{"compound": "cubic perovskite CsHgF3", "space_group": "Pm-3m", "system": "+1.2% biaxial strain in the (001) plane", "method": "DFT (PBEsol)", "low-frequency dielectric constant": 16.1}
{"compound": "RbNaHI", "space_group": "P4mm, tetragonal", "method": "DFT (PBE)", "low-frequency dielectric constant": 8.3}
{"compound": "ZrGeO4", "space_group": "Cmmm", "method": "DFT (PBE)", "remark": "doubtful", "low-frequency dielectric constant": 26.8}
{"compound": "ZrCoP", "space_group": "F-43m, cubic", "method": "DFT (PBEsol)", "low-frequency dielectric constant": 26.3}
{"compound": "Zn4SnSiO8", "space_group": "F-43m, cubic", "method": "DFT (PBE)", "remark": "doubtful", "low-frequency dielectric constant": 16.5}
{"compound": "MgIn2HfO6", "space_group": "P-3m1, trigonal", "system": "+1.5% axial strain in the [11-20] direction", "method": "DFT (PBEsol)", "low-frequency dielectric constant": 19.8}
{"compound": "B1 BaTe", "method": "DFT (PBE)", "low-frequency dielectric constant": 13.2}
{"compound": "Zr2SnGeO8", "space_group": "Cmm2, orthorhombic", "method": "DFT (PBEsol)", "low-frequency dielectric constant": 32.5}
{"compound": "Al2CO", "space_group": "P-6m2, hexagonal", "system": "pressure: 6 GPa", "method": "DFT (PBEsol)", "low-frequency dielectric constant": 13.7}
{"compound": "TiNF", "space_group": "F-43m, cubic", "method": "DFT (PBEsol)", "low-frequency dielectric constant": 129.6}
{"compound": "LiOH", "space_group": "P4/nmm, tetragonal", "system": "under uniaxial strain of -2.4% in the [110] direction, other dimensions fixed", "method": "r2SCAN+D3(BJ)", "low-frequency dielectric constant": 7.0}
{"compound": "ordered Ge0.5Si0.5O2", "space_group": "C2221, orthorhombic", "system": "+1% axial strain in the [001] direction", "method": "DFT (PBEsol)", "low-frequency dielectric constant": 4.8}